DFT-r2SCAN gives Hf$_{6}$Sn$_{2}$As [P-62m] an electron occupation of the 4s subshell per arsenic atom of 1.4, an occupied As 4s band centre relative to E$_{F}$ of -12.66 eV, an electron occupation of the 4p subshell per arsenic atom of 3.6 and an occupied As 4p band centre relative to E$_{F}$ of -4.81 eV.

DFT-r2SCAN gives GdLuO$_{3}$ [Pnma] an electron occupation of the 4f subshell per lutetium atom of 14, an occupied Lu 4f band centre relative to the VBM of -1.42 eV, an electron occupation of the 2p subshell per oxygen atom of 4.9 and an occupied O 2p band centre relative to the VBM of -1.98 eV.

DFT-r2SCAN gives Zr$_{2}$TiInN [P4/mmm] an electron occupation of the 4d subshell per zirconium atom of 3.0, an occupied Zr 4d band centre relative to E$_{F}$ of -2.39 eV, an electron occupation of the 3d subshell per titanium atom of 2.7, an occupied Ti 3d band centre relative to E$_{F}$ of -1.93 eV, an electron occupation of the 5s subshell per indium atom of 1.1 and an occupied In 5s band centre relative to E$_{F}$ of -6.69 eV.

DFT-r2SCAN predicts that Ca$_{5}$Bi [Cmmm] has an electron occupation of the 6s subshell per bismuth atom of 1.9, an occupied Bi 6s band centre relative to E$_{F}$ of -11.06 eV, an electron occupation of the 6p subshell per bismuth atom of 4.9 and an occupied Bi 6p band centre relative to E$_{F}$ of -2.62 eV.

DFT-r2SCAN predicts that Sr$_{12}$Ga$_{6}$Sn [Im-3] has an electron occupation of the 5p subshell per tin atom of 4.3 and an occupied Sn 5p band centre relative to E$_{F}$ of -1.15 eV.

r2SCAN+U gives CsUNb₂O₈ [P3̄m1] an electron occupation of the 4d subshell per niobium atom of 2.6, an occupied Nb 4d band centre relative to the VBM of -3.62 eV, an electron occupation of the 2p subshell per oxygen atom of 4.7 and an occupied O 2p band centre relative to the VBM of -2.64 eV.

r2SCAN+rVV10 gives Ca$_{3}$Cu [Cmcm] an electron occupation of the 3d subshell per copper atom of 9.9 and an occupied Cu 3d band centre relative to E$_{F}$ of -2.94 eV.

DFT-r2SCAN gives NbPd$_{2}$Pt$_{5}$ [I4/mmm] an electron occupation of the 4d subshell per niobium atom of 4.0, an occupied Nb 4d band centre relative to E$_{F}$ of -4.03 eV, an electron occupation of the 4d subshell per palladium atom of 9.3, an occupied Pd 4d band centre relative to E$_{F}$ of -2.57 eV, an electron occupation of the 5d subshell per platinum atom of 8.9 and an occupied Pt 5d band centre relative to E$_{F}$ of -3.67 eV.

r2SCAN+rVV10 gives C4H9Br2NO2 [P212121] an electron occupation of the 2p subshell per nitrogen atom of 3.9, an occupied N 2p band centre relative to the VBM of -7.42 eV, an electron occupation of the 4p subshell per bromine atom of 5.4 and an occupied Br 4p band centre relative to the VBM of -0.72 eV.

r2SCAN+rVV10 gives Ba$_{2}$HfS$_{4}$ [P2$_{1}$/m] an electron occupation of the 5p subshell per barium atom of 6.0, an occupied Ba 5p band centre relative to the VBM of -11.88 eV, an electron occupation of the 5d subshell per hafnium atom of 2.8, an electron occupation of the 3p subshell per sulfur atom of 5.0 and an occupied S 3p band centre relative to the VBM of -1.37 eV.

DFT-r2SCAN gives SrSiTeO$_{6}$ [P312] an electron occupation of the 3p subshell per silicon atom of 0.8, an occupied Si 3p band centre relative to the VBM of -4.22 eV, an electron occupation of the 5s subshell per tellurium atom of 0.7, an occupied Te 5s band centre relative to the VBM of -9.09 eV, an electron occupation of the 5p subshell per tellurium atom of 1.3 and an occupied Te 5p band centre relative to the VBM of -4.87 eV.

r2SCAN+U gives Ba$_{4}$Sr$_{2}$La$_{2}$Co$_{4}$O$_{15}$ [Cc] an electron occupation of the 3d subshell per cobalt atom of 6.9, an occupied Co 3d band centre relative to the VBM of -4.35 eV, an electron occupation of the 2p subshell per oxygen atom of 5.1 and an occupied O 2p band centre relative to the VBM of -2.08 eV.